Simulation summary

We ran rigid-ion Morse (force field) on ScAl3O6 (space group R3) and found that its polycrystalline transverse sound velocity is 5.289 km/s and its Debye temperature Θ_D from the average sound velocity is 839.3 K.
We ran MACE-MPA-0 (machine-learned potential) on intermetallic Li₂AgAu₅ (space group C222, #21) and found that its polycrystalline transverse sound velocity is 1.436 km/s and its Debye temperature Θ_D from the average sound velocity is 186.8 K.
We ran PET-OMAD-S (machine-learned potential) on the potassium sodium silver sulfide KNa₃Ag₈S₆ (space group Cm, #8) and found that its polycrystalline transverse sound velocity is 1.624 km/s and its Debye temperature Θ_D from the average sound velocity is 199.2 K.
We ran MACE-MPA-0+D3(BJ) (machine-learned potential) on Hf₃Zr₃N₆SO₂ (space group Cm, #8) and found that its polycrystalline transverse sound velocity is 2.907 km/s and its Debye temperature Θ_D from the average sound velocity is 416.7 K.